Q: What does r2SCAN+DMFT at 600 K with a fixed double counting, paramagnetic give for NiSi2 (nickel disilicide) [Fm-3m, no. 225]?
A: The paramagnetic DMFT band gap is 0.0 eV, the ratio of the DMFT effective mass to the band mass is 1.07, the γ_DMFT per f.u. is 1.9 mJ/(mol K²), the maximum DMFT instantaneous local moment √⟨m_z²⟩ is 0.95 μB and the largest PM-state long-lived site magnetic moment along one axis calculated with DMFT is 0.04 μB.

Q: What does r2SCAN+DMFT at 600 K with a fixed double counting, paramagnetic give for Mn2Co21B6 [Fm-3m, no. 225]?
A: The paramagnetic DMFT band gap is 0.0 eV, the maximum DMFT instantaneous local moment √⟨m_z²⟩ is 3.53 μB and the largest PM-state long-lived site magnetic moment along one axis calculated with DMFT is 3.29 μB.